Simulation summary

formula & symmetry & functional & remark & result \\
\hline
cubic Be1 Li2 Si1 & F-43m & SCAN & - & enthalpy of formation -0.18 eV per atom \\
WV3N4 & P3m1 & r²SCAN & - & intrinsic resistivity at 300 K 113.0 μΩ-cm \\
Cu3Ir4Ga2 & P-3m1 & HSE & - & calculated VBM–CBM gap 0.00 eV \\
trigonal Li1 Rh1 Te2 & P-3m1 & PET-OMat-S (machine-learned potential) & without LO-TO splitting & top zone-centre optical mode 265 1/cm \\